Calculated properties

crystal	symmetry	case	functional	remark	result
clean anatase TiO<sub>2</sub>(101) surface	-	C atom (bonded to H and 2 C; one of 2 alike) of intact adsorbed thiophene, adsorbed at an areal density of 0.86/nm²	r2SCAN ΔSCF on r2SCAN+rVV10 geometries	not checked against measurements	core-level C 1s binding-energy shift (relative to C bonded to H and 2 C in gaseous thiophene) -0.42 eV; initial-state part of the C 1s shift (relative to C bonded to H and 2 C in gaseous thiophene) 0.76 eV; final-state (screening) part of the C 1s shift (relative to C bonded to H and 2 C in gaseous thiophene) -1.18 eV
a-InZnO (In:Zn = 5:1)	-	In atom (bonded to 6 O; 2.62 Å from the defect) at an O vacancy holding two H (charge +2; as one H on metal and a hydroxyl; the missing O was bonded to 2 In and 1 Zn; nearest metals Zn at 1.9 Å, In at 2.3 Å, In at 2.5 Å, Zn at 2.7 Å and In at 3.4 Å)	r2SCAN	such values missed their lab check, which had only other elements; a learned potential made the glass	quadrupole coupling C_Q of ¹¹⁵In -319 MHz; field-gradient asymmetry η 0.48
silicon–oxygen bond rupture by F⁻ in water for the SiF<sub>3</sub>–OGa(OH)<sub>2</sub>(H<sub>2</sub>O) cluster representing gallium silicate	-	microsolvated by 3 extra waters, 1 mol/L etchant, associative route	LC-ωPBE-D3(BJ)/SMD//B3LYP-D4	this method missed its lab check; the change with temperature is unreliable; the metal has fewer neighbors than in many solids, so may react far more easily than its film; the metal may hold too few waters; forms with a further bridge, which can be much lower, were left out	log10 of the Eyring rate per bond in s⁻¹ (80 °C, 1 mol/L of etchant) 8.1
the aqueous cleavage of the Si-Sb bond of SiF3-SbH2 (a cluster model of antimony-doped silicon) by water	-	3 further explicit waters, in pure water, associative path	PBE0-D3(BJ)/SMD//B3LYP-D4	this method missed its lab check	Gibbs energy of the reactant complex relative to the separated reactants (25 °C) 29.9 kJ/mol; Gibbs energy of the first transition state relative to the separated reactants (Si-O forms and H transfer, 25 °C) 62.2 kJ/mol; Gibbs energy of the first intermediate relative to the separated reactants (adduct, 25 °C) 14.0 kJ/mol; Gibbs energy of the second transition state relative to the separated reactants (Si-Sb breaks, 25 °C) 51.4 kJ/mol; Gibbs energy of the second intermediate relative to the separated reactants (with the bond broken and a new group on the center, 25 °C) 41.4 kJ/mol; Gibbs energy of the third transition state relative to the separated reactants (3 H transfers, 25 °C) 43.1 kJ/mol
ferroelectric orthorhombic HfO<sub>2</sub>	-	F–N complex (FO–NO), net charge +1, electron spin 1/2, host O sites with 3 bonds to Hf averaging 2.10 Å and 3 averaging 2.10 Å, symmetry close to C1	DD-PBE0 on HSE06 geometries	the electron may be partly the host's own	net spin on all the F atoms 0.00 electrons; net spin on all the Hf atoms -0.01 electrons; net spin on all the N atoms 0.84 electrons; net spin on all the O atoms 0.18 electrons
Ni(CH<sub>3</sub>C(O)CHC(CH<sub>2</sub>)O)* on Al-terminated NiAl(100)	-	-	rev-vdW-DF2	-	longest C-O bond length within the adsorbate 1.48 Å
cubic Mo	Im-3m	pair of substitutional aluminum (replacing molybdenum) and interstitial hydrogen atoms, 108-site cell, d<sub>pair</sub> = 3.62 Å, 1 host neighbor in common, CN(H–Mo) = 4	PBEsol on rescaled r2SCAN geometries	not checked against measurements	binding energy (positive if they attract) 0.044 eV
TiSi2	Cmcm	Ti migration by the vacancy mechanism, self-diffusion, axes a < c < b	PBEsol on r2SCAN geometries	not checked against measurements; an upper bound; activation energies built on it missed their lab check	migration barrier (within the (010) plane) 5.72 eV; upper bound on the migration barrier (in all three dimensions) 6.97 eV
triclinic Ge<sub>4</sub>SeS<sub>3</sub>	P-1	C interstitial (C<sub>i</sub>), ordered compound, μ<sub>i</sub> set to the pure elements	rev-vdW-DF2 with HSE06 band edges	a lower state may be missing; not checked against measurements	formation energy with Fermi level in mid gap 2.78 eV; most stable charge with Fermi level in mid gap -2 e
Pd(111) with 1.0×10¹⁴ cm⁻² Br adsorbed on the terrace	-	etch step *Pd + *Br → PdBr(g) (the Pd is an adatom, and takes Br from the terrace), A = 1.05 nm² per surface cell	transition-state theory on RPBE//r2SCAN+rVV10	not checked against measurements; a higher saddle may lie on the way; its electronic state is in doubt; the products lie above the transition state	log10 of the rate constant of crossing the barrier in s⁻¹ (25 °C) 9.9; log10 of the rate constant of crossing the barrier in s⁻¹ (250 °C) 11.0; log10 of the rate constant of crossing the barrier in s⁻¹ (600 °C) 11.5
zinc-blende AlAs	-	F interstitial (F<sub>i</sub>), -1 charge state, 1 × 10²⁰ defects per cm³, excluding phonon scattering by free carriers	PBEsol (partly with r2SCAN force constants) + T-matrix and Boltzmann transport	the same calculation in r2SCAN missed its lab check on dopants that give free carriers; the defect's scattering is probably a little low	lattice thermal conductivity at 200 K 48.6 W/(m K); lattice thermal conductivity at 400 K 27.3 W/(m K); lattice thermal conductivity at 600 K 19.0 W/(m K)
wurtzite AlN	P6<sub>3</sub>mc	Hf–Y complex (HfAl–YAl), charge +1, atom: N with 2 Al at 1.88 Å, 1 Hf at 2.02 Å and 1 Y at 2.19 Å, 2.0 Å from the defect	r2SCAN	-	Bader charge of N (ground state) -2.05 e; change in the Bader charge of N (from the perfect crystal) 0.35 e
breaking of the Ge-O bond in a cluster model of SiGe, GeH(SiH<sub>3</sub>)<sub>2</sub>-OH, on reaction with F⁻ in the aqueous phase	-	microsolvated by 3 extra waters, 1 mol/L etchant, associative route	ωB97M-V/C-PCM//B3LYP-D4	this method missed its lab check; no saddle was found, so a constrained structure stands in for it	Gibbs energy of the first transition state relative to the separated reactants (Ge-F forms, 25 °C) 56.1 kJ/mol
bare Ru(0001) substrate	-	ordered monolayer of the thiol C6HF5S (R-SH → RS* + ½ H2, R = pentafluorophenyl), grafting density 2.65 molecules/nm², 1 per simulation cell	rev-vdW-DF2	this kind of calculation missed its lab check; such changes were mostly too negative; a ring has leant over, and binds through its carbons	change in work function on coating 0.29 eV
a Si vacancy with added 2 H near the interface of Si2N2O on Si(001)	-	3.5 Å into the Si from interface 1	HSE06	one site in one model; one charge is only metastable; this method missed its lab check	transition level above valence band of Si (-1/-2) 1.31 eV
HfZrO<sub>4</sub>	Pc	La–vacancy complex (LaZr–VO), O site, 1 Hf + 2 Zr neighbours at a mean 2.11 Å, net moment 1 μB at charge 0 and 0 μB at charge -1	DD-r2SCAN	-	transition level above valence band (0/-1) 5.00 eV; transition level below conduction band (0/-1) 1.33 eV
F-43m InSb containing 2.3×10²⁰ cm⁻³ of Si_In defects (1.56% of In sites)	-	periodic impurity array (q = 0), undoped r2SCAN+rVV10 latt. params., w/o SOC	TASK on r2SCAN geometries	not checked against measurements; the sampled k-points may miss some valleys	Fermi level above the conduction band edge (undoped host with as many electrons in jellium) 0.898 eV
Ba/Zr co-doped SrTiO<sub>3</sub> perovskite (4 Ba replacing Sr and 4 Zr replacing Ti per 8 f.u.)	-	SG P1, 1 SQS cell, unstressed, pc axes a ≤ b ≤ c	LDA	the same calculation in PBEsol on the r2SCAN+rVV10 structure missed its lab check	optical permittivity along a 5.36; optical permittivity along b 5.29; optical permittivity along c 5.34
3C-SiC	F-43m	diffusion of interstitial Fe, path: the lowest for long-range travel, charge +2	PBEsol	a change of spin could lower the barrier; not checked against measurements	lowest principal value of the saddle's elastic dipole less the ground state's orientation average (positive if it expands the crystal) -0.2 eV; middle principal value of the saddle's elastic dipole less the ground state's orientation average (positive if it expands the crystal) 10.9 eV; highest principal value of the saddle's elastic dipole less the ground state's orientation average (positive if it expands the crystal) 21.6 eV
clean Cu<sub>2</sub>O(111)	-	O atom (in C2F3O2; bonded to C, and to Cu of the surface) of reacted CF3COOH (split into C2F3O2 (on Cu) and H (on O)), adsorbed at an areal density of 0.81/nm²	r2SCAN+rVV10	another termination may be more stable; the surface is metastable, as it has a lower form; includes a rearrangement of the slab; other products may be lower	bond length O-C 1.26 Å; bond length O-Cu (to the surface) 1.84 Å; height above the adsorbate-free surface's top heavy atom 1.2 Å
non-crystalline In–Ga–Zn oxide with [In]:[Ga]:[Zn] = 5:1:3	-	In atom (neighbours O at 2.02, 2.07, 2.26 and 2.27 Å; H at 1.79 Å; nearest metal Zn at 3.31 Å; 1.79 Å from the defect) at an O vacancy holding two H (charge +2; as one H on metal and a hydroxyl; the missing O was bonded to 2 In, 1 Ga and 1 Zn; nearest metals In at 2.2 Å, Zn at 2.2 Å, In at 2.3 Å, Ga at 2.3 Å and In at 3.4 Å)	HSE06 on r2SCAN geometries	such values missed their lab check, which had only other elements; a learned potential made the glass	quadrupole coupling C_Q of ¹¹⁵In 259 MHz; field-gradient asymmetry η 0.09
α-cristobalite SiO<sub>2</sub>(101) slab with 4.9 single Si–OH groups per square nanometer of surface	-	reaction Ge-O-H* + GaMe3 → Ge-O-GaMe2* + CH4 (next cycle's ligand exchange; following O-H* + GeCl4 → O-GeCl3* + HCl and then O-GeCl3* + H2O → O-GeCl2(OH)* + HCl and then O-GeCl2(OH)* + H2O → O-GeCl(OH)2* + HCl and then O-GeCl(OH)2* + H2O → O-Ge(OH)3* + HCl; the grafted Ge is bonded to one O of the surface), lateral cell size 1.63 nm²	transition-state theory on r2SCAN+rVV10	this method missed its lab check on barriers	log10 of the rate constant of crossing the barrier in s⁻¹ (from the adsorbed state, 300 °C) 7.0; log10 of the rate constant of crossing the barrier in s⁻¹ (from the adsorbed state, 400 °C) 7.9
thermal ALD of RuAl on Al/Ru-terminated RuAl(110) from Ru(chd)(CO)3, then Al(CH3CH(CH2)CH3)3	-	doses: 10 Pa for 2 s then 100 Pa for 10 s, with 5 s purges, chd: 1,3-cyclohexadiene	a mean-field microkinetic model on optB88-vdW//rev-vdW-DF2 (worse than guessing on published processes)	this model missed its lab check; growth from the precursor alone may be false; the model has no sink for the precursor's carbon, so any that stays limits growth; no growth of RuAl, with solid C favoured; that may be false, as this functional puts deposition too far uphill; the precursor alone deposits more if its residues can form a compound; not yet steady	net Al growth per cycle (200 °C) 0.00 atoms/nm²; net Ru growth per cycle (200 °C) 0.00 atoms/nm²
Ta(HI)(NH)I4 adsorbed on N-terminated ε-TaN(10-11)	-	-	RPBE//rev-vdW-DF2	the same calculation in rev-vdW-DF2 missed its lab check; some starts fell apart, so it may be short-lived	formation energy (against Ta(s), HI(g), NH3(g) and H2(g)) -4.11 eV